Calculated properties

Task: estimate the MACE-MPA-0 (machine-learned potential) result for Sc2Pd3ZnSi4 (space group P-4m2) (on the lattice of Y2Pd3ZnSi4).
Answer: compression modulus 94 GPa

Q: What does EAM (force field) give for trigonal Cu$_8$Ag (space group P-31m)?
A: The compression modulus is 116 GPa.

Task: estimate the MACE-MPA-0 (machine-learned potential) result for CoAuCu4Sn6 (space group P-3m1).
Answer: compression modulus 77 GPa

Q: What does DFT (PBEsol) give for cubic GaRhNbLi (space group F-43m)?
A: The compression modulus is 167 GPa.

Task: estimate the r2SCAN meta-GGA result for trigonal SrTeWO$_6$ (space group P3).
Answer: compression modulus 55 GPa

Task: estimate the PET-OMat-S (machine-learned potential) result for PbSn4Te5 (space group C2/m).
Answer: compression modulus 38 GPa

Q: What does PET-OMat-S (machine-learned potential) give for hexagonal Sn$_2$InLa$_6$ (space group P-62m)?
A: The compression modulus is 38 GPa.

Task: estimate the PET-MAD-S 1.6 (machine-learned potential) result for SrAgAs (space group Immm).
Answer: compression modulus 50 GPa